Calculated properties

DFT (PBE) gives PbSnSSe in R3m a volume of 27 Å³ per atom. PET-OMat-S (machine-learned potential) gives ordered BeTe₀.₅Se₀.₅ in Cm a volume of 20 Å³ per atom. DFT (PBEsol) gives Ni2InBi in Pmn21 a volume of 17 Å³ per atom. DFT (PBEsol) gives ordered Ga₀.₅AlIn₀.₅O₃ in R3 a volume of 10 Å³ per atom.